At the PET-OMat-S (machine-learned potential) level, the (311) surface of Ag (Fm-3m) (12.2 Å film) shows a surface formation energy of 0.83 J/m^2. Experimentally, Ag (Fm-3m) has a mean surface energy of 1.14 J/m².
At the HSE06 level, the neutral cesium vacancy (VCs) in CsAsH2 (Cm, No. 8) (48-site supercell) (remark: doubtful: the run may have ended in a false, metastable or unconverged electronic or spin state) shows a calculated largest Eg near the Fermi energy of 1.587 eV and a max. atomic spin moment ms of 0.174 μB.
At the r²SCAN+rVV10 level, Ga substituting for Si in Zn2SnSiN4 (Pmn21) (1 in 4) shows a substitution energy of 3.75 eV.
At the r2SCAN level, substitutional manganese on the iron site (MnFe) in Cs4KLiFe2F12 (R-3m, No. 166) (sublattice concentration 1/4) shows a calculated largest Eg near the Fermi energy of 1.515 eV.